LaRuGe in P4/nmm, #129 by DFT (LDA) → density of states within about 0.4 eV of the Fermi energy 0.711 states/eV per atom
NbPt2 in Immm by SevenNet-0 (machine-learned potential) → ΔHf -0.69 eV per atom
ordered MgSn₀.₅Ge₀.₅O₃ in C2/m, #12, 1/1 superlattice by revM11 → energy at which optical absorption first reaches 10 per micrometre 10.64 eV, reflectivity R(λ = 589 nm) 5.534 %, refractive index at 589 nm 1.615, Im(ñ) at 589 nm 0.000, refractive index at 193 nm 1.685, Im(ñ) at 193 nm 0.000
CrCo2Ru in I-4m2 by DFT-HSE06 → calculated energy band gap 0.00 eV
ZrPdGa in P6₃/mmc, #194 by DFT-r2SCAN → a 4.512 Å, c lattice constant 5.785 Å, density 8.708 g/cm³, mean nearest-neighbour distance 2.701 Å, average distance between Pd and its 11 nearest neighbours 2.861 Å
Ni2Pd3Au in Cmmm by PET-OMat-S (machine-learned potential) → Hill-averaged shear modulus GH 49.84 GPa, E_Hill 135.9 GPa, highest Γ-point phonon frequency of the simulation cell 209.4 1/cm, νH 0.364, aggregate compressional wave velocity VP 4.368 km s⁻¹, isotropic aggregate VS 2.022 km s⁻¹
Ta₂NiIrP₂ in P2₁/m, #11, 4/4 superlattice by DFT-PBEsol → density of states within about 0.4 eV of the Fermi energy 0.476 states/eV per atom
ordered Ta₀.₅Nb₀.₅RuCoPt in Pmmm, #47, 1/1 superlattice by DFT-HSE06 (remark: doubtful: it includes the strain energy of another functional's geometry) → ΔHf -0.35 eV per atom
Sb₂SSe₂, 2D slab, bilayer, one layer rotated by 180°, Se directly above Se by MGGAC → electron affinity (EA) 4.68 eV
Cd₄CoCu₃ in P4/mmm, #123 by PBEsol+DMFT → maximum PM-phase persistent d-shell moment 0.756 μB, maximum equal-time d-shell moment 1.447 μB, mass enhancement m*/m 1.913
LaAgCdP₂ in P3m1, #156 by BEEF-vdW (remark: doubtful) → effective mass of electrons 0.27 m_0
CuNiAlB₂ in Cmmm, #65, 1/1 superlattice by DFT-r2SCAN → mean atomic volume 9.8 Å3/atom